{"formula": "CoPdSi2", "sg": "P21/m, monoclinic", "case": "superlattice with 1/1 periodicity", "xc": "r²SCAN", "average distance from Pd to its 10 nearest neighbors [Å]": 2.618, "average distance from Co to its 10 nearest neighbors [Å]": 2.509}
{"formula": "ordered Zr0.5Ti0.5NiPd", "sg": "Cmm2, orthorhombic", "case": "superlattice with 2/2 periodicity", "xc": "r²SCAN", "average distance from Pd to its 10 nearest neighbors [Å]": 2.749}